Simulation summary

| Formula | Space group | Case | Method | Remark | Result |
|---|---|---|---|---|---|
| pristine Ga-O bond near the interface of non-crystalline SiO2 on β-Ga2O3(-201) | - | 0.0 Å into the β-Ga2O3 from interface 1, total charge 0, reaction: Ga-O + NH3 → Ga-NH2 + H-O | DFT-r2SCAN | one path at one site in one model; not checked against measurements | barrier for the forward reaction 0.73 eV; reverse energy barrier 0.34 eV; energy difference between final and initial states, E_f − E_i 0.39 eV |
| boron nitride | - | recoiling B atom, hexagonal BN structure, atom with 3 N neighbours, 192 atoms at 0 K, lattice from r2SCAN+rVV10, recoil direction [1 -0.49 -0.51 -0.02] (31° from a bond), passing 0.1 Å from the B atom 2.5 Å along the path, one run with a 67.5 eV recoil | r2SCAN molecular dynamics | - | potential energy relative to the perfect crystal at 258.15 fs 22.21 eV |
| all-amorphous Al2O3-on-SiO2 stack | - | Al atom (bonded to 3 O at 1.69 to 1.71 Å; 2.0 Å from the defect's centre; 2.0 Å into the amorphous Al2O3 from the interface) at an O vacancy (charge +2; 2.6 Å into the amorphous Al2O3 from the interface) in a stack | DFT-HSE06 | one small model of the interface | IAO partial charge on Al in the ground state 1.48 e |
| monoclinic zirconium(IV) oxide | - | substitutional selenium impurity at the oxygen site, O site in a shell of 3 Zr, mean radius 2.09 Å, charge states +4 and +3 with net moments of 0 μB and 1 μB respectively, the +4 state being metastable | DFT-HSE06 | it has rearranged away from the named sites; one charge is never the lowest (negative U); such values missed their lab check | 0 K emission peak width (FWHM) for capture of a CBM electron by the +4 charge state 0.50 eV |
| the reaction 1/2 Ni(s) + CH3CH2I(g) → 1/2 NiI2(s) + 3/4 C(s) + 5/4 CH4(g) | - | - | RPBE//rev-vdW-DF2 | not checked against measurements | reaction energy (electronic) -0.65 eV; Δ_rG at 200 °C, p_i = 1 bar for every gas -0.67 eV; Δ_rG at 300 °C, p_i = 1 bar for every gas -0.67 eV; Δ_rG at 400 °C, p_i = 1 bar for every gas -0.67 eV |
| wurtzite aluminium nitride | P6_3mc | boron–vacancy defect pair (B_{Al}–V_{N}), total spin moment of 1 μB in the +2 charge state and 0 μB in the +1 charge state | r2SCAN + one-dimensional multiphonon theory with HSE06 coupling | depends on where the coupling is taken; such values missed their lab check badly, and real capture can be far faster | hole-capture cross section of the +1 charge state at 300 K, direct multiphonon process 9.2e-19 cm² |
| ZrO2:Nd (Pca2₁, 6.25% cation-site substitution, 1.56% of O sites vacant for charge balance) | - | (001) growth plane, 0% biaxial strain, disorder represented by a single quasi-random Zr30Nd2O63 supercell | r2SCAN+rVV10 | - | ρ 6.072 g/cm3; ω_eff of the polar phonons 294 cm^-1 |
| H-covered GaN(0001) | - | reaction AlCH3(g) + H* → AlH(CH3)* (insertion in a surface bond) at a surface Ga atom, H on three top atoms in four, 1.05 nm² cell | r2SCAN+rVV10 | - | Al-Ga bond length of the newly formed bond in the product 2.47 angstrom; Al-H bond length of the newly formed bond in the product 1.58 angstrom |
| CoCp(CO)2 adsorbed on α-cristobalite SiO2(101) with 4.9 F per nm² | - | coverage 0.61 × 10¹⁴ cm⁻², molecular state | ωB97M-V//r2SCAN+rVV10 | not checked against measurements | adsorption energy (negative if bound) -0.58 eV |
| indium gallium oxide (amorphous, 2 In per 1 Ga) | - | O atom (bonded to 3 In and 1 Ga; to 2 In and 1 Ga without the defect; 2.67 Å from the defect) at interstitial H (charge -1; as a hydroxyl; nearest metals Ga at 2.5 Å, In at 2.5 Å, In at 2.9 Å, In at 2.9 Å and Ga at 2.9 Å) | DFT-r2SCAN | not checked against measurements; a learned potential made the glass; metals trap two of the electrons, and in HSE06 such forms are almost never as stable as charge +1; includes a lasting rearrangement of the glass; without the cell's charged background, about 0.2 eV higher per unit of positive charge; with the core hole its sign may differ | initial-state contribution to the O 1s binding energy shift from the average over O atoms in the defect-free film -0.09 eV; initial-state contribution to the O 1s binding energy shift, referenced to the same atom with no defect present -0.53 eV |
| (CH3)3CNH2(ad) → CH3C(CH2)(CH3)NH2(ad) + H(ad) on Cp/Ru(0001) (Cp precoverage 1.9 × 10¹⁴ cm⁻²) | - | in-plane cell area 1.59 nm² | RPBE//rev-vdW-DF2 | the clean surface's cell may differ in width | transition-state energy relative to that on the clean surface, both referenced to the gas phase 0.63 eV |
| α-PbO2-type (TiO2)_16 cell with Zn occupying 1 and W occupying 1 of the Ti positions | - | stress-free, lowest-energy arrangement identified | HSE06 on r2SCAN+rVV10 geometries | the same calculation in r2SCAN+rVV10 missed its lab check; these methods wrongly put other TiO2 phases below rutile; the α-PbO2-type cell's phonons weren't tested | relative energy (rutile = 0) 2.0 meV per formula unit |
| Ga3AlP4 | P-43m | Au on Ga's site, an ordered alloy | DFT-HSE06 | spin-orbit coupling matters here, and is left out; less sure for a partly filled d or f shell; a charge may not be stable | (+1/0) donor level above the valence band 0.08 eV; (+1/0) donor level below the conduction band 2.21 eV |
| Si(100)-(2×1), with one OH and one H on each dimer, and every OH on the same side of the row | - | reaction O-H* + O-SiH2(NEt2)* → (O)2SiH2* + HNEt2 (later ligand exchange; following O-H* + SiH2(NEt2)2 → O-SiH2(NEt2)* + HNEt2; the grafted Si is bonded to one O of the surface), 1.18 nm² cell | HSE06-D3(BJ)//r2SCAN+rVV10 with a ωB97M-V cluster correction | not checked against measurements; may be largely strain | ΔE_rxn (to separated products) 0.22 eV; surface reaction energy before desorption of the gaseous product -0.19 eV; desorption energy of the gas-phase product 0.41 eV |
| the reaction SiH2Cl2* → SiH2Cl* + Cl* on Sc/Si-terminated ScSi(010) (axes c < a < b) | - | - | harmonic transition-state theory on RPBE//rev-vdW-DF2 | it probably has a faster way to split; no saddle was found on the path | log10 of the reverse rate constant in s⁻¹ at 300 °C, per site at unit coverages 6.2 |
| the gas-phase protolysis WH2Cp2 + (CH3)2NNH2 → WH(CH3N(CH3)NH)Cp2 + H2 | - | - | ωB97X-D3(BJ) | - | length of the newly formed W–N bond in the first product 2.04 angstrom; Mayer bond order of the first product's new tungsten–nitrogen bond 0.98; Hirshfeld atomic charge of tungsten in product 1 0.31 e; second-product H–H separation for the newly formed bond 0.76 angstrom; Mayer bond index for the second product's new H-H bond 1.00 |
| tetragonal (P42/nmc) Hf0.5Zr0.5O2 with La on 12.5% of the cation sites and compensating vacancies on 3.12% of the O sites | - | clamped to the polar phase's (001) plane at -2% biaxial strain, in its own lowest orientation, one quasi-random Hf14Zr14La4O62 cell | DFT-PBEsol | the same calculation in r2SCAN+rVV10 missed its lab check; the tetragonal cell is distorted, and is tetragonal only on average | total energy referenced to the monoclinic film -36.4 meV per formula unit |
| an antiparallel bilayer of Sb2Te3 sliding from AbCaB CbAcB to AbCaB AcBaC stacking | - | sites lettered from the bottom, anions in capitals | rev-vdW-DF2 | not checked against measurements; sensitive to the choice of valence shells | interlayer binding energy E_b 22.23 meV Å⁻²; activation energy for interlayer sliding 35.78 meV per unit cell; sliding barrier per area ΔE/A 2.260 meV Å⁻²; critical shear stress for interlayer sliding 465 MPa |
| amorphous Ga-Zn oxide (Ga:Zn = 1:2) | - | Ga atom (bonded to 4 O; 2.46 Å from the defect) at interstitial H (charge +1; as a hydroxyl; nearest metals Zn at 2.3 Å, Zn at 2.4 Å, Ga at 2.5 Å, Zn at 2.5 Å and Zn at 2.5 Å) | DFT-r2SCAN | not checked against measurements; a learned potential made the glass; without the cell's charged background, about 0.2 eV higher per unit of positive charge; with the core hole its sign may differ | initial-state contribution to the Ga 1s binding energy shift from the average over Ga atoms in the defect-free film -0.08 eV; initial-state contribution to the Ga 1s binding energy shift, referenced to the same atom with no defect present 0.24 eV |
| I adsorbed on clean Au(100), coverage 5.9 nm⁻² | - | reaction I(g) → I(surface), surface area of 1.34 nm² per cell | r2SCAN+rVV10 | this method missed its lab check | average reaction energy from zero to this coverage -2.49 eV |
| monoclinic hafnium(IV) oxide | P2_1/c | magnesium–magnesium defect pair (Mg_{Hf}–Mg_{Hf}), lowest-energy configuration for each charge state | DFT-r2SCAN | not checked against measurements | min eig(P_ij), elastic dipole tensor, q = -2, E_F − E_VBM = 0 (positive for expansion) -7.7 eV; middle eigenvalue of the elastic dipole tensor, charge state -2, E_F at the valence band maximum (positive for lattice expansion) -1.3 eV; highest principal component of the elastic dipole tensor, P_max (charge state -2, Fermi level at the valence band maximum, positive for expansion of the host) 9.2 eV |
| Ge(111), with one F on each top Ge atom | - | etch step (*Ge)2GeF2 + Br(g) → (*Ge)GeBrF2 + *Ge• (Br• breaking the Ge-Ge back bond; once the site has reacted with 1 F2), 1.25 nm² cell | HSE06-D3(BJ)//r2SCAN+rVV10 | not checked against measurements; an adsorbed atom starts beneath the surface; its electronic state is in doubt; without the halogen atom's spin-orbit coupling | reaction energy ΔE_r from the isolated reactants to the product -1.47 eV |
| the reaction Co(CO)3(NO)* → Co(CO)3* + NO* on Si-terminated CoSi2(111) precovered with 5.4 Co per nm² | - | 1.12 nm² cell | harmonic transition-state theory on RPBE//rev-vdW-DF2 | an adsorbed state may be short-lived; it may split as it lands; may be too fast, as any rise to the separated fragments isn't counted | log10 of the forward rate constant in s⁻¹ at 200 °C 7.6; log10 of the forward rate constant in s⁻¹ at 300 °C 8.7; log10 of the forward rate constant in s⁻¹ at 400 °C 9.4 |
| AlH(CH3) adsorbed on the Al/Ni-terminated (110) surface of NiAl precovered with 1.2 iPr-amd per nm² | - | 1.64 nm² cell, iPr-amd: N,N'-diisopropylacetamidinate | r2SCAN+rVV10//rev-vdW-DF2 | the same calculation in rev-vdW-DF2 missed its lab check on clean surfaces | formation energy referenced to solid aluminum and CH4 gas -0.73 eV |
| beta-gallium sesquioxide | - | fluorine–zinc defect pair (F_{O}–Zn_{Ga}), charge +1, spin 1/2, on the Ga site with 4 O at a mean 1.84 Å and the O site with 3 Ga at a mean 1.91 Å, about C1 symmetry, nucleus: Ga with 6 O at 1.92 to 2.07 Å, 2.03 Å from the atom with the most spin | DFT-HSE06 | the isotropic part lacks core polarization | gallium-69 contact hyperfine constant -46.0 MHz; anisotropic part (A∥ − a_iso)/2 of the ⁶⁹Ga hyperfine interaction -0.13 MHz |
| gaseous PF2Br | - | name: bromodifluorophosphine | binary-encounter-Bethe (BEB) theory on G0W0 levels//ωB97X-D3(BJ) | not checked against measurements | total electron impact ionisation cross-section at 12 eV 0.180 Å²; total electron impact ionisation cross-section at 15 eV 1.16 Å²; total electron impact ionisation cross-section at 20 eV 2.91 Å²; total electron impact ionisation cross-section at 30 eV 5.74 Å²; total electron impact ionisation cross-section at 50 eV 8.22 Å²; total electron impact ionisation cross-section at 70 eV 8.90 Å² |
| amorphous In-Ga-Zn oxide (In:Ga:Zn = 2:1:3) | - | O atom (bonded to 1 Ga and 3 Zn; 2.81 Å from the defect) at interstitial H (charge +1; as a hydroxyl; nearest metals Ga at 2.4 Å, Zn at 2.6 Å, Zn at 2.7 Å, In at 2.7 Å and Ga at 3.0 Å) | LAK on r2SCAN geometries | such values missed their lab check; a learned potential made the glass | oxygen-17 quadrupolar coupling C_Q -3.46 MHz |
| carborundum | P6_3mc | WZ, [2-1-10] tension, other σ_ij = 0 | RPBE | not checked against measurements | engineering tensile strain at peak stress 27.5 % |
| gas-phase protolysis SiH3N(CH3)2 + (CH3)2NNH2 → SiH2(N(CH3)2)(NHN(CH3)2) + H2 | - | - | ωB97X-D3(BJ) | - | length of the newly formed Si–N bond in the first product 1.72 angstrom; Mayer bond order of the first product's new silicon–nitrogen bond 1.15; Hirshfeld atomic charge of silicon in product 1 0.38 e; second-product H–H separation for the newly formed bond 0.76 angstrom; Mayer bond index for the second product's new H-H bond 1.00 |
| dissociation of adsorbed SiH3I into SiH3* and I* on Si-terminated Mo5Si3(110) | - | - | harmonic transition-state theory on optB88-vdW//rev-vdW-DF2 | the same calculation in rev-vdW-DF2 missed its lab check on barriers; it probably has a faster way to split; only an estimate, as no saddle converged | log10 of the forward rate constant in s⁻¹ at 200 °C 8.8; log10 of the forward rate constant in s⁻¹ at 300 °C 9.4; log10 of the forward rate constant in s⁻¹ at 400 °C 9.8; log10 of the reverse rate constant in s⁻¹ at 300 °C, per site at unit coverages -1.6; log10 of the reactive uptake coefficient per gas-surface collision at T = 300 °C 0.0 |
| alpha-quartz GeO2 | P3121 | Si on Ge's site next to Y on Ge's site, charge -1, C1 symmetry, local vibrational mode: the highest of 7, mainly a stretch of O-Si | DFT-r2SCAN | its lab check passed, but had no case like this; the structure may be metastable in r2SCAN | ²⁸Si→³⁰Si isotope shift of the harmonic frequency for the defect's Si atom -12.1 cm^-1; harmonic isotopic shift on replacing ¹⁶O with ¹⁸O at a site 1.58 Å from the defect's Si -27.7 cm^-1 |
| zinc blende cadmium monosulfide | F-43m | substitutional rhenium impurity at the cadmium site, Δμ_Re = 0 eV, Δμ_Cd = 0 eV, relative to the elemental phases | r2SCAN with HSE06 band edges + a hydrogenic model with r2SCAN's band mass | not checked against measurements | formation energy in the 0 charge state with the Fermi level at the valence band maximum 4.22 eV |